Relaxed structures from a DFT study of these cases:
- bis(ethylcyclopentadienyl)ruthenium adsorbed on a full inhibitor layer of octylphosphonic acid (bound by OctPO3H2 + OH* → PC8H18O3* + H2O; 4.1 per nm²) on amorphous SiO2 with 4.1 OH per nm²
- the reaction [C8H17O3P]H* + Ru(EtCp)2 → [C8H17O3P]Ru(EtCp)* + EtCpH (Ru(EtCp)2 = bis(ethylcyclopentadienyl)ruthenium) at a full inhibitor layer of octylphosphonic acid (bound by OctPO3H2 + OH* → PC8H18O3* + H2O; 4.1 per nm²) on amorphous SiO2 with 4.1 OH per nm²
- bis(ethylcyclopentadienyl)ruthenium adsorbed on a full inhibitor layer of octylphosphonic acid (bound by OctPO3H2 + OH* → PC8H18O3* + H2O; 4.1 per nm²), less one molecule per cell, on amorphous SiO2 with 4.1 OH per nm²
- the reaction [C8H17O3P]H* + Ru(EtCp)2 → [C8H17O3P]Ru(EtCp)* + EtCpH (Ru(EtCp)2 = bis(ethylcyclopentadienyl)ruthenium) at a full inhibitor layer of octylphosphonic acid (bound by OctPO3H2 + OH* → PC8H18O3* + H2O; 4.1 per nm²), less one molecule per cell, on amorphous SiO2 with 4.1 OH per nm²
- the reaction O-H* + Ru(EtCp)2 → O-Ru(EtCp)* + EtCpH (Ru(EtCp)2 = bis(ethylcyclopentadienyl)ruthenium) at a full inhibitor layer of octylphosphonic acid (bound by OctPO3H2 + OH* → PC8H18O3* + H2O; 4.1 per nm²), less one molecule per cell, on amorphous SiO2 with 4.1 OH per nm²

They can include metastable forms and reference structures, such as a clean host or a free molecule. Learned potentials proposed many of the starting structures, and made any amorphous part.

A slab (C40H97O70P5Si29), relaxed in r2SCAN+rVV10 with the first 34 atoms held:
241
Lattice="12.0481 0 0 -0.1842 12.0409 0 0 0 35" pbc="T T F"
H 6.495 8.504 6
H 1.397 2.37 6.221
H 5.891 4.253 6.189
H 11.44 11.547 6.236
O 0.269 11.591 6.618
O 0.771 2.226 6.933
O 8.161 3.645 7.092
H 10.633 4.226 7.212
Si 6.606 3.958 7.436
Si 6.571 8.685 7.449
Si 0.771 0.764 7.654
O 7.192 10.182 7.743
H 2.94 4.14 7.884
Si 9.444 3.98 8.027
O 5.941 2.668 8.147
O 7.549 7.546 8.092
O 5.076 8.57 8.086
O 2.237 0.405 8.21
O 6.488 5.182 8.481
O 9.145 0.083 8.704
O 11.695 0.874 8.784
O 9.067 5.368 8.81
O 3.884 10.753 8.875
O 9.703 2.679 8.951
Si 7.654 6.183 8.968
Si 7.948 10.878 9.001
Si 3.326 0.06 9.346
Si 10.2 1.178 9.301
Si 4.285 9.267 9.312
O 8.806 9.659 9.647
O 2.968 8.441 9.835
O 6.863 11.426 10.101
O 5.329 9.28 10.562
O 2.308 11.819 10.685
Si 3.01 4.284 9.327
O 3.042 5.883 9.459
O 4.472 1.159 9.654
Si 5.37 2.509 9.682
O 4.372 3.734 9.991
O 1.778 3.595 10.126
O 7.34 6.416 10.546
Si 2.837 7.016 10.554
O 10.302 1.084 10.905
O 6.493 2.602 10.858
O 1.378 6.795 11.212
Si 9.192 9.481 11.212
O 11.683 3.247 11.518
O 10.672 10.03 11.481
Si 1.25 3.312 11.636
O 4.115 7.025 11.597
O 9.015 7.969 11.705
Si 7.105 11.485 11.703
O 8.979 3.171 11.784
Si 10.387 2.365 11.907
Si 4.964 8.413 11.91
Si 7.69 7.073 11.984
Si 1.985 0.307 12.119
O 7.91 0.854 12.115
Si 7.546 2.434 12.103
O 8.177 10.361 12.098
O 1.937 1.936 12.196
O 0.294 11.846 12.325
O 6.391 7.958 12.494
O 1.606 4.592 12.587
Si 1.095 6.13 12.673
O 5.817 11.228 12.654
Si 11.414 10.624 12.778
O 3.945 9.234 12.858
H 4.414 5.74 12.962
O 8.002 6.096 13.212
O 11.605 6.223 13.186
O 0.237 9.38 13.325
O 2.69 11.604 13.263
O 10.653 1.847 13.408
O 7.115 2.778 13.608
O 4.468 4.995 13.59
O 1.89 7.183 13.64
Si 3.318 10.268 13.941
O 10.408 11.252 13.906
Si 1.115 8.45 14.316
Si 5.866 11.378 14.283
Si 10.267 0.713 14.48
O 6.189 0.841 14.704
Si 11.089 6.583 14.699
O 9.602 7.116 14.734
Si 8.01 6.499 14.84
O 7.138 10.454 14.806
O 8.753 0.936 14.937
O 2.25 9.461 14.878
O 4.526 10.728 14.896
P 4.998 5.297 15.034
O 6.462 5.738 14.993
Si 7.428 1.926 15.058
H 4.342 7.556 15.202
O 0.038 7.755 15.323
O 7.345 8.003 15.257
O 8.217 3.379 15.638
O 11.254 5.216 15.596
H 9.787 9.461 15.641
H 3.05 6.434 15.685
O 11.241 0.951 15.793
O 4.897 4.019 15.84
O 1.716 4.769 15.759
C 4.112 6.655 15.781
H 11.95 0.317 15.925
P 7.459 9.392 15.889
O 8.485 5.717 16.302
H 11.85 2.573 16.391
P 0.44 4.718 16.482
C 9.115 9.689 16.469
H 4.529 2.501 16.646
H 9.195 10.761 16.683
O 7.019 1.691 16.761
H 5.859 4.211 16.817
P 8.068 4.323 16.838
O -0.008 3.303 17.018
O 6.446 9.474 17.027
O 4.51 1.699 17.216
C 4.497 6.85 17.249
H 5.574 7.023 17.337
H 3.903 8.921 17.305
H 6.077 10.466 17.304
O 6.672 4.362 17.487
H 0.485 6.774 17.547
P 5.895 1.091 17.64
H 8.956 7.863 17.628
C 9.425 8.849 17.721
O 5.603 11.639 17.67
H 10.164 3.839 17.831
H 4.282 5.927 17.799
H 10.502 8.658 17.753
C 0.257 5.77 17.922
H 2.675 7.809 17.888
C 3.755 8.012 17.897
H 11.233 5.777 18.146
C 9.132 3.846 18.172
H 8.864 2.797 18.346
H 8.024 10.049 18.841
H 2.116 5.614 19.021
C 8.966 9.519 19.017
H 6.392 2.758 19.249
C 1.041 5.514 19.204
C 6.301 1.67 19.29
H 9.299 5.679 19.313
C 4.223 8.255 19.326
H 5.297 8.48 19.31
H 9.699 10.281 19.311
H 7.297 1.263 19.497
C 8.947 4.652 19.456
H 3.604 10.309 19.461
H 0.872 4.494 19.563
H 7.882 4.727 19.695
H 0.712 7.538 19.806
H 7.99 7.796 19.82
H 4.115 7.328 19.907
C 3.486 9.383 20.036
H 4.33 1.672 20.145
C 8.743 8.525 20.148
H 2.411 9.165 20.05
C 0.577 6.537 20.237
H 5.19 0.153 20.331
H 9.661 7.953 20.337
C 5.31 1.24 20.369
H 10.754 3.976 20.432
H 11.543 6.421 20.377
C 9.675 4.004 20.628
H 9.354 2.957 20.7
H 7.459 9.879 21.205
C 8.269 9.177 21.441
H 5.042 9.863 21.441
H 2.343 6.541 21.472
C 3.975 9.598 21.463
C 1.254 6.505 21.597
H 7.886 1.293 21.695
H 3.25 11.611 21.681
C 5.748 1.646 21.777
H 5.892 2.732 21.825
H 9.817 5.712 21.935
H 1.059 8.606 21.888
H 9.079 9.781 21.869
C 9.395 4.699 21.951
H 6.925 7.615 22.041
H 3.918 8.649 22.015
H 6.739 11.906 22.003
H 8.311 4.827 22.06
H 1.029 5.561 22.11
C 7.011 0.932 22.248
C 3.212 10.667 22.234
H 2.152 10.393 22.283
C 0.811 7.697 22.443
H 4.935 1.413 22.474
H 11.764 7.692 22.529
C 7.766 8.175 22.472
H 8.546 7.433 22.68
H 9.563 2.904 23.107
H 11.017 3.883 23.107
C 9.924 3.938 23.158
H 6.61 9.617 23.572
C 3.757 10.867 23.641
H 4.803 11.179 23.607
H 8.466 11.448 23.583
C 7.279 1.055 23.743
H 2.476 7.4 23.768
C 1.439 7.748 23.836
C 7.325 8.813 23.783
H 9.43 0.927 23.941
H 7.338 2.112 24.031
C 8.547 0.322 24.177
H 1.491 8.787 24.182
H 3.714 9.936 24.213
H 3.2 11.627 24.192
H 6.422 0.645 24.29
H 5.815 7.35 24.31
H 8.189 9.291 24.257
H 8.398 4.721 24.435
H 0.405 5.959 24.446
C 9.481 4.555 24.48
H 9.934 5.547 24.587
H 10.788 7.881 24.568
C 6.702 7.814 24.748
C 0.678 6.928 24.878
H 7.408 7.016 24.991
H 11.719 2.89 25.102
C 11.479 7.645 25.383
H 9.946 10.497 25.466
H 9.268 2.75 25.615
C 9.794 3.705 25.709
H 1.332 6.71 25.727
H 6.403 8.292 25.683
C 8.383 11.986 25.653
H 7.565 11.282 25.845
C 11.277 3.443 25.934
H 11.749 8.588 25.865
H 10.71 0.044 25.96
H 11.831 4.378 26.042
H 10.931 7.044 26.112
C 9.708 11.37 26.079
H 8.354 0.828 26.265
H 9.376 4.195 26.594
H 11.438 2.854 26.839
H 9.691 11.049 27.122

A slab (C54H115O70P5RuSi29), relaxed in r2SCAN+rVV10 with the first 34 atoms held:
274
Lattice="12.0481 0 0 -0.1842 12.0409 0 0 0 37.5" pbc="T T F"
H 6.495 8.504 6
H 1.397 2.37 6.221
H 5.891 4.253 6.189
H 11.44 11.547 6.236
O 0.269 11.591 6.618
O 0.771 2.226 6.933
O 8.161 3.645 7.092
H 10.633 4.226 7.212
Si 6.606 3.958 7.436
Si 6.571 8.685 7.449
Si 0.771 0.764 7.654
O 7.192 10.182 7.743
H 2.94 4.14 7.884
Si 9.444 3.98 8.027
O 5.941 2.668 8.148
O 7.549 7.546 8.092
O 5.076 8.57 8.086
O 2.237 0.405 8.21
O 6.488 5.182 8.481
O 9.145 0.083 8.704
O 11.695 0.874 8.784
O 9.067 5.368 8.81
O 3.884 10.753 8.875
O 9.703 2.679 8.951
Si 7.654 6.183 8.968
Si 7.948 10.878 9.001
Si 3.326 0.06 9.347
Si 10.2 1.178 9.301
Si 4.285 9.267 9.312
O 8.806 9.659 9.647
O 2.968 8.441 9.835
O 6.863 11.426 10.101
O 5.329 9.28 10.562
O 2.308 11.819 10.685
Si 3.028 4.3 9.327
O 3.075 5.9 9.442
O 4.47 1.16 9.655
Si 5.378 2.506 9.689
O 4.384 3.737 9.99
O 1.793 3.665 10.161
O 7.325 6.414 10.536
Si 2.834 7.015 10.547
O 10.285 1.077 10.903
O 6.483 2.584 10.888
O 1.36 6.796 11.169
Si 9.17 9.477 11.223
O 11.66 3.241 11.44
O 10.614 10.087 11.532
Si 1.212 3.35 11.642
O 4.099 7.017 11.604
O 9.017 7.952 11.696
Si 7.094 11.468 11.712
O 8.971 3.162 11.786
Si 10.384 2.363 11.896
Si 4.963 8.397 11.905
Si 7.687 7.06 11.969
Si 1.954 0.348 12.083
O 7.932 0.824 12.093
Si 7.557 2.399 12.12
O 8.122 10.31 12.116
O 1.938 1.982 12.196
O 0.245 11.942 12.225
O 6.393 7.945 12.479
O 1.439 4.636 12.634
Si 0.95 6.191 12.622
O 5.83 11.241 12.711
H 4.493 5.439 12.759
Si 11.435 10.705 12.769
O 3.967 9.224 12.874
O 11.437 6.432 13.025
O 7.96 6.036 13.169
O 0.348 9.48 13.19
O 2.628 11.572 13.199
O 4.59 4.643 13.315
O 10.705 1.894 13.399
O 1.765 7.177 13.639
O 7.175 2.679 13.651
Si 3.275 10.262 13.907
O 10.575 11.324 14.01
Si 1.047 8.498 14.263
Si 5.842 11.343 14.341
Si 10.414 0.801 14.546
Si 10.902 6.735 14.56
O 9.385 7.207 14.741
O 6.254 0.778 14.83
P 5.001 4.907 14.812
Si 7.877 6.383 14.806
O 8.851 0.861 14.902
O 6.44 5.424 14.888
O 2.233 9.437 14.865
O 4.418 10.829 14.879
H 4.142 7.101 15.012
O 6.964 10.264 14.96
H 2.137 0.142 15.089
Si 7.535 1.822 15.099
O 6.969 7.763 15.217
O 11.887 7.92 15.189
O 11.114 5.329 15.322
H 2.915 5.857 15.338
C 3.948 6.152 15.525
O 4.926 3.607 15.58
O 8.219 3.288 15.71
O 11.356 1.191 15.829
H 1.255 2.472 15.953
P 6.882 9.08 15.971
H 10.729 10.064 16.046
C 2.152 0.495 16.102
H 11.331 2.174 16.186
H 2.953 2.514 16.246
O 8.365 5.652 16.309
O 1.359 4.998 16.361
C 2.044 1.94 16.472
H 4.857 2.212 16.632
P 11.953 4.834 16.597
H 9.101 8.957 16.616
H 5.801 3.982 16.725
O 5.53 9.114 16.715
O 7.315 1.427 16.87
O 11.414 3.451 16.887
P 7.971 4.256 16.871
C 4.16 6.291 17.034
C 10.959 10.399 17.042
H 3.321 8.271 17.087
H 5.442 10.057 17.128
H 5.205 6.538 17.246
C 8.183 9.188 17.153
H 2.793 10.78 17.182
C 2.393 11.782 17.202
O 4.865 1.652 17.439
O 6.523 4.217 17.422
H 9.443 12.013 17.438
Ru 0.439 0.002 17.466
H 3.956 5.325 17.508
H 11.692 7.004 17.466
H 8.221 10.23 17.468
H 2.227 7 17.63
H 0.717 9.201 17.576
O 5.774 11.405 17.646
P 6.179 0.84 17.733
C 3.265 7.348 17.671
C 10.26 11.403 17.804
H 10.309 6.022 17.891
C 11.401 6.024 17.862
C -0.016 9.946 17.851
C 1.821 1.793 17.964
H 9.962 3.827 18.087
H 7.259 7.477 18.168
C 8.898 3.811 18.316
H 1.668 3.853 18.293
C 2.349 0.552 18.361
H 8.639 2.749 18.403
C 8 8.258 18.372
H 8.946 7.734 18.531
C 1.578 2.945 18.89
C 3.693 7.636 19.106
H 4.762 7.884 19.105
H 2.992 9.665 19.127
C -0.053 10.676 19.09
C 10.864 11.562 19.078
H 0.541 2.926 19.24
H 1.03 5.885 19.204
C -0.064 5.86 19.26
H 2.56 0.248 19.376
C 6.584 1.255 19.431
H 6.697 2.342 19.485
H 6.692 9.551 19.517
C 8.548 4.54 19.607
H 8.908 5.571 19.563
H 7.556 0.803 19.654
H 10.203 1.34 19.732
H 3.566 3.143 19.727
H 7.463 4.598 19.743
H 11.726 4.877 19.666
H 3.592 6.725 19.713
C 7.625 8.991 19.66
H 11.706 7.929 19.787
H 1.867 8.516 19.835
C 2.931 8.775 19.768
H 8.402 9.736 19.881
H 0.64 10.556 19.908
H 4.55 1.186 20.091
C 2.535 3.038 20.075
C 10.574 0.412 20.178
C 11.509 6.941 20.224
H 10.421 6.883 20.339
C 5.513 0.79 20.418
H 5.249 11.738 20.379
H 10.248 3.683 20.619
H 6.664 7.33 20.633
H 2.489 2.163 20.731
H 2.293 3.913 20.685
H 9.524 11.982 20.665
H 0.474 1.15 20.755
C 9.174 3.823 20.796
H 8.398 7.385 20.846
C 7.501 8.015 20.825
H 8.747 2.814 20.865
H 4.521 9.397 21.067
C 11.635 0.721 21.224
C 3.458 9.136 21.152
H 2.764 11.169 21.156
H 1.212 6.905 21.458
C 0.123 6.857 21.591
H 3.417 8.254 21.806
C 2.711 10.289 21.81
H 11.753 11.86 21.762
C 5.781 1.234 21.854
H 5.947 2.319 21.88
H 1.649 10.031 21.894
H 7.884 0.786 21.968
H 11.258 1.433 21.959
H -0.083 5.876 22.038
H 11.805 8.927 22.003
C 8.966 4.536 22.119
H 9.424 5.532 22.076
C 7.333 8.637 22.207
H 6.41 9.226 22.239
H 7.893 4.7 22.278
H 6.655 11.473 22.337
H 8.156 9.339 22.398
C 6.962 0.512 22.492
H 4.884 1.05 22.455
C 11.745 7.973 22.542
H 10.686 7.854 22.809
H 9.335 11.729 23.004
H 6.506 6.855 23.08
H 4.308 10.925 23.125
H 9.167 2.729 23.239
H 10.63 3.691 23.177
H 8.244 6.988 23.218
C 3.251 10.653 23.185
C 9.541 3.757 23.291
C 7.317 7.564 23.294
H 1.607 7.926 23.502
H 2.713 11.499 23.619
C 0.561 8.043 23.804
H 3.167 9.811 23.875
C 7.119 0.782 23.984
H 9.923 0.982 24.11
H 7.374 1.837 24.142
C 9.372 11.994 24.065
H 0.485 9.037 24.258
H 11.361 11.166 24.348
H 0.034 6.029 24.378
H 5.7 9.634 24.411
H 6.15 0.63 24.474
C 9.188 4.353 24.647
H 7.62 10.888 24.607
H 8.101 4.499 24.693
H 9.63 5.352 24.727
C 7.174 8.066 24.727
H 10.054 10.029 24.677
C 7.97 11.924 24.661
H 5.009 8.061 24.789
C 10.358 11.074 24.77
C 0.209 6.996 24.863
C 5.838 8.736 25.015
H 7.992 8.761 24.952
H 11.488 2.685 25.061
H 10.164 7.563 25.071
H 7.308 7.218 25.408
H 1.064 6.849 25.53
H 8.207 0.128 25.728
C 11.043 7.39 25.696
H 9.101 2.543 25.806
C 9.625 3.506 25.841
H 10.422 11.305 25.837
C 11.128 3.261 25.916
H 11.679 4.205 25.931
H 5.755 9.032 26.063
H 11.24 8.314 26.246
H 10.781 6.617 26.422
H 11.392 2.706 26.817
H 9.294 3.996 26.762

A slab (C47H105O70P5RuSi29), relaxed in r2SCAN+rVV10 with the first 34 atoms held:
257
Lattice="12.0481 0 0 -0.1842 12.0409 0 0 0 37.5" pbc="T T F"
H 6.495 8.504 6
H 1.397 2.37 6.221
H 5.891 4.253 6.189
H 11.44 11.547 6.236
O 0.269 11.591 6.618
O 0.771 2.226 6.933
O 8.161 3.645 7.092
H 10.633 4.226 7.212
Si 6.606 3.958 7.436
Si 6.571 8.685 7.449
Si 0.771 0.764 7.654
O 7.192 10.182 7.743
H 2.94 4.14 7.884
Si 9.444 3.98 8.027
O 5.941 2.668 8.148
O 7.549 7.546 8.092
O 5.076 8.57 8.086
O 2.237 0.405 8.21
O 6.488 5.182 8.481
O 9.145 0.083 8.704
O 11.695 0.874 8.784
O 9.067 5.368 8.81
O 3.884 10.753 8.875
O 9.703 2.679 8.951
Si 7.654 6.183 8.968
Si 7.948 10.878 9.001
Si 3.326 0.06 9.347
Si 10.2 1.178 9.301
Si 4.285 9.267 9.312
O 8.806 9.659 9.647
O 2.968 8.441 9.835
O 6.863 11.426 10.101
O 5.329 9.28 10.562
O 2.308 11.819 10.685
Si 3.005 4.286 9.323
O 3.034 5.885 9.451
O 4.469 1.161 9.653
Si 5.362 2.513 9.675
O 4.367 3.738 9.988
O 1.776 3.589 10.119
O 7.352 6.41 10.552
Si 2.833 7.014 10.55
O 6.492 2.616 10.837
O 10.311 1.097 10.902
O 1.374 6.785 11.209
Si 9.184 9.493 11.222
O 11.687 3.273 11.515
O 10.649 10.059 11.539
Si 1.257 3.312 11.634
O 4.113 7.02 11.591
O 9.017 7.979 11.705
Si 7.097 11.496 11.703
O 8.973 3.193 11.761
Si 10.385 2.393 11.882
Si 4.97 8.402 11.905
Si 7.703 7.069 11.991
Si 1.981 0.3 12.122
O 7.914 0.868 12.078
Si 7.544 2.446 12.074
O 8.157 10.363 12.106
O 1.927 1.929 12.192
O 0.297 11.829 12.345
O 6.393 7.941 12.495
O 1.643 4.585 12.582
Si 1.111 6.118 12.673
O 5.812 11.259 12.663
Si 11.411 10.628 12.837
H 4.474 5.71 12.931
O 3.961 9.228 12.859
O 8.044 6.113 13.227
O 11.638 6.177 13.225
O 2.697 11.596 13.255
O 10.635 1.868 13.38
O 0.201 9.362 13.383
O 4.605 4.958 13.538
O 7.086 2.781 13.572
O 1.908 7.187 13.62
Si 3.318 10.258 13.933
O 10.448 11.288 13.993
Si 1.121 8.426 14.334
Si 5.842 11.405 14.292
Si 10.219 0.755 14.457
O 6.114 0.876 14.712
O 8.674 0.898 14.82
Si 11.158 6.503 14.763
O 9.675 7.063 14.783
O 7.112 10.475 14.825
Si 8.075 6.496 14.859
O 2.259 9.448 14.874
O 4.509 10.735 14.9
Si 7.395 1.929 15.016
P 5.069 5.272 15.002
O 6.516 5.771 15.027
H 4.354 7.507 15.146
O 7.437 8.026 15.256
O 0.099 7.696 15.368
O 8.211 3.372 15.589
O 11.34 5.127 15.631
H 3.065 6.352 15.576
C 4.116 6.598 15.712
O 11.092 1.211 15.789
H 11.178 2.198 15.827
O 4.997 3.986 15.797
H 9.752 9.636 15.803
O 1.81 4.727 15.893
P 7.426 9.405 15.904
O 8.53 5.687 16.329
P 0.507 4.581 16.563
C 9.021 9.785 16.602
O 7.096 1.642 16.739
H 4.646 2.577 16.684
H 2.751 12.02 16.746
H 5.925 4.197 16.826
P 8.112 4.283 16.824
H 0.587 10.385 16.77
O 0.07 3.152 16.945
H 9.022 10.852 16.855
O 6.331 9.421 16.974
C 4.428 6.795 17.195
H 3.823 8.862 17.198
O 4.633 1.837 17.339
H 5.498 6.971 17.34
H 5.99 10.396 17.259
Ru 0.422 1.101 17.431
O 6.728 4.317 17.505
C 0.836 11.122 17.519
C 1.978 11.99 17.499
P 5.976 1.081 17.645
H 0.465 6.685 17.582
H 9.063 7.875 17.623
O 5.557 11.646 17.603
H 10.231 3.747 17.73
H 4.182 5.872 17.733
H 2.572 7.753 17.733
C 3.65 7.96 17.794
C 9.346 8.914 17.828
C 0.264 5.681 17.973
H 10.434 8.896 17.954
C 9.207 3.725 18.1
H 8.95 2.664 18.206
H 11.242 5.661 18.205
C 2.107 0.785 18.667
C 0.062 11.452 18.669
H 2.823 1.551 18.911
H 2.136 5.55 19.045
H 7.617 9.552 18.958
H 11.172 11 18.96
C 8.682 9.374 19.127
C 1.064 5.457 19.246
C 4.046 8.228 19.239
C 6.514 1.544 19.291
H 6.7 2.621 19.288
H 5.129 8.401 19.279
H 3.529 10.314 19.261
C 0.923 0.462 19.396
H 7.478 1.04 19.425
C 9.065 4.435 19.443
H 9.415 5.469 19.362
H 9.107 10.337 19.443
H 0.897 4.441 19.614
H 8.009 4.491 19.729
H 3.86 7.329 19.843
H 2.242 9.263 19.813
H 8.437 7.388 19.868
H 0.773 7.482 19.87
C 3.329 9.417 19.86
C 8.838 8.341 20.234
H 5.272 0.112 20.318
H 4.629 1.747 20.29
H 10.912 3.698 20.272
C 0.626 6.478 20.29
C 5.549 1.168 20.411
H 11.591 6.378 20.443
H 9.904 8.166 20.435
H 9.526 2.656 20.543
C 9.846 3.707 20.529
C 0.49 0.994 20.726
H 11.52 1.391 20.653
H 1.528 2.902 20.662
C 1.427 2.036 21.316
H 7.073 8.906 21.315
C 3.744 9.666 21.303
H 4.82 9.887 21.333
H 0.423 0.141 21.414
H 3.091 11.704 21.355
H 8.059 0.502 21.467
H 2.425 1.622 21.471
H 2.408 6.441 21.502
C 8.125 8.691 21.535
C 1.32 6.407 21.642
C 6.134 1.424 21.8
H 6.519 2.451 21.85
C 9.64 4.302 21.912
H 9.957 5.35 21.915
H 3.613 8.748 21.891
H 1.112 8.5 21.994
H 8.547 9.61 21.957
H 1.91 10.568 21.957
C 2.981 10.803 21.967
H 8.565 4.311 22.135
H 1.099 5.447 22.124
H 7.766 6.66 22.1
H 6.661 11.462 22.118
C 7.237 0.445 22.189
H 9.72 11.517 22.235
H 1.06 2.385 22.282
H 5.331 1.362 22.542
C 0.895 7.572 22.533
C 8.225 7.552 22.544
H 9.285 7.304 22.686
H 11.853 7.551 22.66
H 10.174 2.467 22.874
H 11.448 3.668 22.878
C 10.368 3.538 23.006
H 11.759 10.473 23.242
H 5.554 7.45 23.265
C 9.905 11.619 23.31
H 10.612 0.532 23.437
H 5.975 9.155 23.377
C 3.434 11.078 23.394
H 4.496 11.337 23.423
C 7.772 0.681 23.598
H 10.33 9.513 23.621
H 8.227 1.677 23.651
H 2.646 7.402 23.761
C 6.122 8.181 23.849
C 10.807 10.484 23.778
H 2.877 11.902 23.845
C 1.578 7.605 23.899
C 7.596 7.802 23.912
H 3.299 10.196 24.024
H 8.099 10.681 24.003
C 8.582 11.663 24.071
H 6.924 0.7 24.293
H 1.511 8.617 24.316
C 9.953 3.955 24.413
H 0.837 5.651 24.432
H 8.154 8.584 24.437
H 8.858 4.011 24.454
H 7.715 6.895 24.515
H 0.285 2.383 24.648
H 10.315 4.969 24.611
H 10.963 7.284 24.743
H 5.679 8.23 24.845
H 11.026 10.572 24.845
C 0.987 6.625 24.912
H 8.798 11.816 25.135
H 9.959 2.03 25.363
C 10.433 3.007 25.511
C 11.722 7.117 25.511
C 11.945 2.827 25.568
H 0.404 3.784 25.712
H 1.705 6.456 25.72
H 11.871 8.066 26.032
H 11.313 6.403 26.228
H 0.184 2.171 26.391
H 10.076 3.374 26.478
